Calculated properties

trigonal Sr3Ga3Ge2TaO14 in No. 150, neutral missing strontium atom, 46-atom cell, μi = μi(pure element) by MACE-MPA-0 (machine-learned potential) (remark: doubtful) => defect formation energy 8.51 eV
rhombohedral Y8BTe4S3 in No. 166, neutral missing tellurium atom (site 1 of 2), 32-atom cell, μi = μi(pure element) by PET-OMAD-S (machine-learned potential) => defect formation energy 3.49 eV
monoclinic strontium calcium orthosilicate in No. 11, neutral missing silicon atom, 28-atom cell, μi = μi(pure element) by HSE (remark: doubtful: it includes the strain energy of another functional's geometry) => defect formation energy 11.77 eV
hexagonal Ti5Si3N in No. 193, neutral oxygen interstitial defect, 36-atom cell, μi = μi(pure element) by TM (remark: doubtful: it includes the strain energy of another functional's geometry) => defect formation energy -1.88 eV
rhombohedral Eu3B2O6 in No. 167, neutral missing oxygen atom, 44-atom cell, μi = μi(pure element) by GGA-PBEsol => defect formation energy 6.12 eV
triclinic Pb7SSe2Te4 in No. 1, neutral lead self-interstitial, 28-atom cell, μi = μi(pure element) by GGA-PBEsol => defect formation energy 2.10 eV
antiperovskite PbLa3C, neutral missing lead atom, 40-atom cell, μi = μi(pure element) by HSE (remark: doubtful: it includes the strain energy of another functional's geometry) => defect formation energy 4.23 eV
Nb3Ru in Pm-3n, neutral Ru vacancy, 32-atom cell, Ru-rich by PET-OMat-S (machine-learned potential) => defect formation energy 3.23 eV